Task: estimate the DFT (r2SCAN) result for ScMgPd in Cmcm.
Answer: stiffness coefficient c11 138 GPa, stiffness coefficient c12 80.0 GPa, stiffness coefficient c13 65.0 GPa, stiffness coefficient c22 111 GPa, stiffness coefficient c23 62.8 GPa and stiffness coefficient c33 128 GPa

Task: estimate the DFT (r2SCAN) result for ZnMnAl4Se8 in C2.
Answer: electron density-of-states effective mass 0.30 m₀, effective conduction band density of states (300 K) 4.1e+18 per cm³, spacing of the two lowest conduction bands in the spin channel of the CBM 0.13 eV, hole effective mass mp* 4.8 m₀, hole density-of-states effective mass 5.5 m₀ and effective density of states for holes at T = 300 K 3.2e+20 per cm³

Task: estimate the r2SCAN+rVV10 result for Ge2TeI2 in R-3m.
Answer: electron density-of-states effective mass 2.1 m₀, effective conduction band density of states (300 K) 7.7e+19 per cm³, ΔE to next CB 0.00 eV, hole effective mass mp* 0.38 m₀, hole density-of-states effective mass 0.40 m₀ and effective density of states for holes at T = 300 K 6.4e+18 per cm³

Q: What does r2SCAN+U give for ZnNi2F6 in P42/mnm?
A: The incompressibility is 122 GPa.